DFT results

B2GP-PLYP-D3(BJ)//ωB97X-D3(BJ) run on gas-phase negative ion formation via e⁻ + SnFI → SnI⁻ + F (remark: not checked against measurements) finished: thermochemical threshold energy at 0 K = 3.49 eV
HSE06 run on polar orthorhombic (Pca21) Hf0.5Zr0.5O2 with Y on 6.25% of the cation sites and compensating vacancies on 1.56% of the O sites, stress-free, one quasi-random Hf15Zr15Y2O63 cell, single domain, axis 1 the long one and 3 along the polarization as counted from fluorite (remark: not checked against measurements) finished: elastic constant C11 = 350 GPa, elastic constant C22 = 396 GPa, elastic constant C33 = 394 GPa, elastic constant C23 = 129 GPa, elastic constant C13 = 105 GPa, elastic constant C12 = 137 GPa
PBEsol run on TiO2 in the rutile structure with La on 1 of the Ti sites and Li on 1 of the interstitial sites in 8 formula units, most stable configuration found, cell and ions fully relaxed, P1 symmetry, ideal rutile axes (a ≤ b) (remark: not checked against measurements; the rutile cell is partly reconstructed; undoped rutile TiO2 comes out much too soft; includes local shifts around the defects) finished: mean polar displacement of Ti along a = 0.061 Å, mean polar displacement of Ti along b = 0.093 Å, mean polar displacement of Ti along c = 0.033 Å
transition-state theory on r2SCAN+rVV10 run on a-Si3N4 with 4.3 NH2/nm² and 4.3 NH/nm², tricarbonyl(trimethylenemethane)ruthenium adsorbed on a full inhibitor layer of 2,2,6,6-tetramethyl-3,5-heptanedione (enol) (bound by Hthd + NH2* → C11H19O2* + NH3; 1.7 per nm²), less one molecule per cell,, 1.16 nm² surface unit cell (remark: not checked against measurements; one patch of a glass that a learned potential made; the reference layer relaxed to a lower form; the slab has a lower form; with estimated vibrations) finished: Arrhenius activation energy of molecular desorption (250 °C) = 0.66 eV, log10 of the prefactor of molecular desorption in s⁻¹ (250 °C) = 17.6, log10 of the rate constant of molecular desorption in s⁻¹ (150 °C) = 9.7, log10 of the rate constant of molecular desorption in s⁻¹ (250 °C) = 11.2, log10 of the rate constant of molecular desorption in s⁻¹ (350 °C) = 12.2
r2SCAN+rVV10 run on B2H6 on H-terminated Si0.5Ge0.5(100)-(2×1), with one H per dimer atom, intact molecule, surface coverage 0.82 nm^-2 (remark: one random arrangement of the alloy) finished: net Bader charge on the adsorbate = -0.02 e, vacuum level shift on adsorption = 0.01 eV
ωB97X-D3(BJ) run on gaseous MoH(cyclo[CH2CHCHCHCHCHCH])(N(SiH3)2)(CO)2 finished: dipole moment = 5.58 D
r2SCAN run on Nb (Im-3m), free-standing 2.99 nm thick (100) film, 18 atomic layers finished: density of states at the Fermi level = 1.22 states/(eV atom)
dielectric-dependent range-separated hybrid r2SCAN run on substitutional defect Br_Se in an unsupported InSe sheet one monolayer thick (remark: depends on the cell's size; such values missed their lab check) finished: transition level above valence band (0/-1) = 2.38 eV, transition level below conduction band (0/-1) = 0.80 eV, transition level relative to the vacuum level (0/-1) = -4.57 eV
B3LYP-D4/C-PCM run on intermediate in the aqueous cleavage of the Si-O bond of Si(OH)-O at a corner of the prism Si6O9, on the edge between its two triangles, whose other corners bear H (a cluster model of SiO2) by H3PO4, 3 further explicit waters, etchant at 1 mol/L, associative path; at this point: adduct finished: Si-O distance (bond to the leaving group) = 1.669 Å
HISS run on O vacancy near the Al2O3/4H-SiC(0001) interface, a-Al2O3/4H-SiC(000-1) C-face, interface 2, 4.3 Å into the a-Al2O3, site bonded to 3 Al (remark: one site in one model; not converged with the cell's size; a lower structure may be missing; the same calculation in HSE06 missed its lab check) finished: transition level above valence band of 4H-SiC (+2/0) = 1.92 eV
rev-vdW-DF2 run on CH2CHCH* dissociation into C2H2* and CH2* on Cu(111) (remark: not checked against measurements) finished: reaction energy (each species adsorbed separately) = 1.00 eV
LDA on r2SCAN+rVV10 geometries run on S_N at the 180° (11-20) domain wall in wurtzite AlN, a-plane (armchair) inversion domain boundary, q = +1, one defect in every 107 Å² of boundary, no bowing during motion (remark: not checked against measurements; uncorrected for its images' field, which can attract the wall) finished: barrier for the wall to step through the defect (easier direction) = 1.900 eV, barrier for the wall to step through the defect (harder direction) = 1.900 eV, highest overall climb for the wall to pass the defect (easier direction) = 2.209 eV, highest overall climb for the wall to pass the defect (harder direction) = 2.209 eV